Calculated properties

formula & system & method & remark & result \\
\hline
reaction Mo((CH3)3CNH)((CH3)3CN)(NH3)* → Mo((CH3)3CN)(NH3)* + (CH3)3CNH* on Mo/N-terminated β-Mo2N(001) & - & r²SCAN+rVV10//rev-vdW-DF2 & this method puts whole depositions too far uphill; the program warned about an electronic state & energy of reaction with all species adsorbed separately 0.65 eV \\
surface reaction SiBr$_{2}$(CH$_{3}$)$_{2}$_ads → SiBr(CH$_{3}$)$_{2}$_ads + Br_ads on single-crystal Mo(110) & - & rev-vdW-DF2 & not checked against measurements & energy of reaction with all species adsorbed separately -0.22 eV \\
clean TiN(100) & reaction [CH3S]* + MoCl5 → Cl* + [CH3S]MoCl4* at a full inhibitor layer of methanethiol (bound by MeSH → CH3S* + ½ H2; 6.2 per nm²), less one molecule per cell,, 1.78 nm² supercell & rev-vdW-DF2//r²SCAN+rVV10 & not checked against measurements & overall reaction energy, separated reactants to separated products -0.45 eV \\
dissociation of adsorbed CHNH$_{2}$ into CNH$_{2}$* and H* on Al-terminated Al$_{3}$Ti(110) & - & RPBE//rev-vdW-DF2 & not checked against measurements & energy of reaction with all species adsorbed separately 0.31 eV \\
the reaction cyclo[CH2CHCHCHCHCH]* → C6H6* + H* on Rh(111) precovered with 7.9 CO per nm² & 1.01 nm² cell & optB88-vdW//rev-vdW-DF2 & not checked against measurements & energy of reaction with all species adsorbed separately -0.55 eV \\
surface reaction AlH$_{2}$Cl_ads → AlHCl_ads + H_ads on single-crystal Ru(0001) & - & rev-vdW-DF2 & this method puts whole depositions too far uphill & energy of reaction with all species adsorbed separately -0.06 eV \\
reaction HBr* → Br* + H* on Si-terminated C54-TiSi2(111) precovered with 8.8 Br per nm² & surface cell area 1.36 nm² & rev-vdW-DF2 & not checked against measurements; the surface itself rearranges; an adsorbed state may be short-lived; the layer has a lower arrangement that the search missed; the search may have missed a lower arrangement of the layer; may include a further rebuilding of the surface; the layer is metastable & energy of reaction with all species adsorbed separately -1.19 eV \\
bare tungsten(110) & reaction [C5H14NSi]* + HfCl4 → Cl* + [C5H14NSi]HfCl3* at a full inhibitor layer of (dimethylamino)trimethylsilane (bound by SiMe3(NMe2) → SiC5H14N* + ½ H2; 2.0 per nm²), 1.48 nm² supercell & r²SCAN+rVV10 & not checked against measurements & E(adsorbed products) − E(separated reactants) -1.75 eV \\
the reaction Ir(CH2CHCH2)(CO)3* → Ir(CO)3* + CH2CHCH2* on Si-terminated IrSi(011) (axes b < a < c) & - & r²SCAN+rVV10//rev-vdW-DF2 & this method puts whole depositions too far uphill & energy of reaction with all species adsorbed separately -1.21 eV \\
Si$_{0.75}$Ge$_{0.25}$(001)-2×1 with H surface coverage, in-plane lattice constant fixed to that of Si (ε = −1.0%) & reaction H* + H* → H2(g) (recombinative desorption) at neighbouring atoms of two dimers in one row (Si-H and Ge-H), 2.36 nm² surface cell & r²SCAN+rVV10 & not checked against measurements; one random arrangement of the alloy & ΔE to the non-interacting products (reaction energy) 2.05 eV; ΔE$_{rxn}$ (adsorbed products, before desorption) 2.00 eV; energy needed to release the adsorbed product into the gas phase 0.05 eV \\
amorphous WO3 with 4.1 OH per nm² (a model of tungsten's native oxide) & reaction O-H* + HfCp2Me2 → O-Hf(C5H5)2Me* + CH4 (HfCp2Me2 = bis(cyclopentadienyl)dimethylhafnium), 1.46 nm² cell & r²SCAN+rVV10 & not checked against measurements; one patch of a glass that a learned potential made & E(adsorbed products) − E(separated reactants) -3.12 eV; overall reaction energy, separated reactants to separated products -2.88 eV; energy cost of desorbing the volatile by-product 0.24 eV \\
hydroxylated α-cristobalite SiO$_{2}$(101) (4.9 OH/nm², single silanols) & etch step (*O)2TiF2 + H2O(g) → (*O)TiF2(OH) + *OH (H2O breaking the Ti-O back bond; once the site has reacted with 1 HF; Ti in place of the reacting Si atom; the site also has a dative bond to *OH), 1.63 nm² surface cell & RPBE//r²SCAN+rVV10 & not checked against measurements; other bonds change too & product energy relative to the separated reactants at the best site found 0.38 eV \\
dissociation of adsorbed CH$_{2}$N into adsorbed HCN and H on the Al/Ni-terminated NiAl(110) surface & - & optB88-vdW//rev-vdW-DF2 & not checked against measurements & energy of reaction with all species adsorbed separately 0.56 eV \\
dissociation of adsorbed cyclo[C(CH$_{3}$)(SiI$_{2}$)CHCHCHCH] into adsorbed MeCp and SiI$_{2}$ on the Si-terminated (011) surface of PtSi (lattice parameters b < a < c) & - & RPBE//rev-vdW-DF2 & not checked against measurements & energy of reaction with all species adsorbed separately -0.08 eV \\
clean amorphous HfO$_{2}$ & reaction [C6H5N]H* + MoCl5 → [C6H5N]MoCl4* + HCl at a full inhibitor layer of aniline (bound by aniline → C6H6N* + H*; 1.7 per nm²), less one molecule per cell,, 1.19 nm² supercell & r²SCAN+rVV10 & not checked against measurements; one patch of a glass that a learned potential made; other bonds change too; the reference layer relaxed to a lower form & E(adsorbed products) − E(separated reactants) -3.27 eV; overall reaction energy, separated reactants to separated products -2.18 eV \\
the reaction SiI* + H* → HI* + Si* on Co/Si-terminated CoSi(100) & - & r²SCAN+rVV10//rev-vdW-DF2 & not checked against measurements; the slab's lower magnetic state isn't used & energy of reaction with all species adsorbed separately 1.25 eV \\
bond scission of adsorbed Al(CH$_{3}$)Br that gives AlBr* and CH$_{3}$* on the Al-terminated (110) surface of Al$_{3}$Ta & - & rev-vdW-DF2 & this method puts whole depositions too far uphill; the surface itself rearranges & energy of reaction with all species adsorbed separately 0.65 eV \\
reaction Si3H8* → SiH3SiHSiH3* + H* on Ru/Si-terminated CsCl-type RuSi(110) precovered with 1.2 dmbd per nm² & 1.7 nm² cell, dmbd: 2,3-dimethylbutadiene & RPBE//rev-vdW-DF2 & not checked against measurements; an adsorbate has partly split; it may split as it lands; a bond is so stretched that an adsorbate may be little more than its pieces; an adsorbed state may be short-lived & energy of reaction with all species adsorbed separately 0.50 eV \\
Si0.5Ge0.5(100)-(2×1), with one H on each dimer atom & reaction Ru(tmm)(CO)3 → Ru(tmm)(CO)2* + CO (Ru(tmm)(CO)3 = tricarbonyl(trimethylenemethane)ruthenium), 1.22 nm² cell & ωB97M-V//r²SCAN+rVV10 & not checked against measurements; one random arrangement of the alloy & E(adsorbed products) − E(separated reactants) 0.06 eV; overall reaction energy, separated reactants to separated products 0.24 eV; energy cost of desorbing the volatile by-product 0.18 eV \\
the reaction CH3NCH* → CH3N* + CH* on Si-terminated CoSi2(111) precovered with 13.5 Si per nm² & 1.12 nm² cell & optB88-vdW//rev-vdW-DF2 & not checked against measurements; the surface itself rearranges & energy of reaction with all species adsorbed separately -0.82 eV \\
Si(001)-2×1 with H termination outside the reaction site and one Sb substituted for the first atom's dimer partner & reaction Cl* + H* → HCl(g) (recombinative desorption) at neighbouring atoms of two dimers in one row (Si-Cl and Si-H), no Sb–H bond, A = 2.36 nm² & r²SCAN+rVV10 & not checked against measurements & ΔE to the non-interacting products (reaction energy) 3.19 eV \\
breakdown of Al(C$_{2}$H$_{5}$)$_{3}$I already adsorbed on Al/Sc-terminated Al$_{3}$Sc(111) into Al(C$_{2}$H$_{5}$)$_{2}$I* and C$_{2}$H$_{5}$* & - & rev-vdW-DF2 & this method puts whole depositions too far uphill; an adsorbate has partly split & energy of reaction with all species adsorbed separately -0.72 eV \\
dissociation of adsorbed CH$_{2}$ into adsorbed CH and H on the Hf/N-terminated HfN(100) surface & - & rev-vdW-DF2 & not checked against measurements; the program warned about an electronic state & energy of reaction with all species adsorbed separately 0.66 eV \\
Si$_{3}$N$_{4}$ (amorphous) & reaction Si-N + HF → Si-F + H-N of one molecule with one Si-N bond, one bond selected for low E$_{TS}$, r = 1.66 Å, CN(attacked Si) = 4 N, CN(leaving N) = 3 Si, θ(Si–N–Si) = 113° and 121° relative to the bond & rev-vdW-DF2 on r²SCAN+rVV10 geometries & the same calculation in r2SCAN+rVV10 missed its lab check on reaction energies; a learned potential made the glass; the attacked bond doesn't fully break & energy change on reaction, starting from the free gas and the gas-free glass (negative when favoured) -1.56 eV \\
2×1 reconstruction of Si(100) with one OH and one H coadsorbed on each dimer and OH at the same end of every dimer in a row & reaction O-H* + Ru(EtCp)2 → O-Ru(EtCp)* + EtCpH (Ru(EtCp)2 = bis(ethylcyclopentadienyl)ruthenium) at a full inhibitor layer of (dimethylamino)trimethylsilane (bound by SiMe3(NMe2) + H* → SiC3H9* + C2H7N; 3.4 per nm²), less one molecule per cell,, 1.18 nm² supercell & optB88-vdW//r²SCAN+rVV10 & not checked against measurements; the separated products may be too high & overall reaction energy, separated reactants to separated products 1.71 eV \\
reaction CHOH* → CH* + OH* on Ir(111) precovered with 7.8 CH per nm² & surface cell area 1.03 nm² & rev-vdW-DF2 & not checked against measurements & energy of reaction with all species adsorbed separately 0.00 eV \\
a-MoO$_{3}$ with 4.1 OH/nm² (Mo native oxide model) & reaction [C6H6N]* + MoCl5 → Cl* + [C6H6N]MoCl4 at a full inhibitor layer of aniline (bound by aniline + OH* → C6H6N* + H2O; 2.7 per nm²), 1.46 nm² supercell & rev-vdW-DF2//r²SCAN+rVV10 & not checked against measurements; a structure isn't fully relaxed; one patch of a glass that a learned potential made & overall reaction energy, separated reactants to separated products 0.22 eV \\
breakdown of Al(C$_{2}$H$_{5}$)$_{3}$F already adsorbed on Al/Rh-terminated RhAl(110) into Al(C$_{2}$H$_{5}$)$_{2}$F* and C$_{2}$H$_{5}$* & - & optB88-vdW//rev-vdW-DF2 & this method puts whole depositions too far uphill; a bond is so stretched that an adsorbate may be little more than its pieces & energy of reaction with all species adsorbed separately -0.51 eV \\
the reaction CH3NH* → CH3N* + H* on Cu(111) & - & RPBE//rev-vdW-DF2 & not checked against measurements & energy of reaction with all species adsorbed separately 0.38 eV \\